Computed values

Compound	Symmetry	System	Functional	Remark	E_surf [J/m^2]
CaMg₂Cu₂	C2/m, #12	(010) face, 8.1 Å film	HSE12s	doubtful: it includes the strain energy of another functional's geometry	0.81
Ag3Al5	Cm	(010) surface, 4.4 Å film	DFT-LDA	doubtful: it includes the strain energy of another functional's geometry	1.15
Ag₃Al	C2/c, #15	(001) face, 4.7 Å film	DFT (r2SCAN)	-	0.89
Pt5In	C2/m	(100) surface, 9.2 Å film	PET-MAD-S 1.6 (machine-learned potential)	-	1.44
Mg₄YPt₂	P4₂/mnm, #136	(001) face, 8.9 Å film	DFT (PBEsol)	-	1.14
CuGe₂P₃	Imm2, #44	(100) face, 7.6 Å film	DFT-LDA	doubtful: it includes the strain energy of another functional's geometry	1.05
rhombohedral BaBiO₃	R-3, #148	(10-10) face, 5.3 Å film	AM05	doubtful: it includes the strain energy of another functional's geometry	0.82
BiAlO3	Pnma	(100) surface, 10.8 Å film	BEEF-vdW	doubtful: it includes the strain energy of another functional's geometry	0.96